Simulation summary

| formula | case | method | remark | result |
|---|---|---|---|---|
| F_i at the GaAs/Ge(001) heterointerface | 1.55×10¹⁴ per cm² | HSE06 | - | segregation energy (from the interior of Ge) -0.50 eV; segregation energy (from the interior of GaAs) -0.30 eV; partition energy (inside GaAs less inside Ge) -0.20 eV |
| Ti5Si3(0001)/Si(111) interface with In substituted for Si | 1.95×10¹⁴ per cm² | r2SCAN | another sort of site lies lower; the contact is strongly strained; an idealized interface; this method failed its lab check | segregation energy (from the interior of Si) -1.58 eV; segregation energy (from the interior of Ti5Si3) -1.84 eV; partition energy (inside Ti5Si3 less inside Si) 0.26 eV |